According to r2SCAN+rVV10, α-cristobalite SiO2(101) (4.9 single silanols per nm²) with adsorbed SiHCl3 (intact molecule, surface coverage 0.61 nm^-2) has a shortest O-H···Cl hydrogen bond length, from surface H to acceptor Cl of 2.45 angstrom, a largest Δd(Si-Cl) on adsorption of 0.023 angstrom and a largest Δd(Si-H) on adsorption of -0.006 angstrom.